Simulation summary

Q: What does transition-state theory on HSE06-D3(BJ)//r2SCAN+rVV10 with a ωB97M-V cluster correction give for the reaction O-Si(OH)(OEt)2* + H2O → O-Si(OH)2(OEt)* + EtOH (co-reactant's ligand exchange; following O-H* + Si(OEt)4 → O-Si(OEt)3* + EtOH and then O-Si(OEt)3* + H2O → O-Si(OH)(OEt)2* + EtOH; the grafted Si is bonded to one O of the surface) on (101) surface of α-cristobalite SiO2 with 4.9 Q³ silanols per nm² (1.63 nm² supercell) (remark: r2SCAN+rVV10 missed its lab check on barriers; a higher saddle may lie on the way)?
A: The log10 of the gas-surface reaction rate per available site (s⁻¹) at a reactant partial pressure of 1 Torr and 100 °C is -7.5, the log10 of the gas-surface reaction rate per available site (s⁻¹) at a reactant partial pressure of 1 Torr and 200 °C is -5.7, the log10 of the gas-surface reaction rate per available site (s⁻¹) at a reactant partial pressure of 1 Torr and 300 °C is -4.6, the log10 of the gas-surface reaction rate per available site (s⁻¹) at a reactant partial pressure of 1 Torr and 400 °C is -3.7, the base-10 logarithm of the forward reaction rate constant (s⁻¹) from the adsorbed complex at 100 °C is -5.6 and the base-10 logarithm of the forward reaction rate constant (s⁻¹) from the adsorbed complex at 200 °C is -2.0.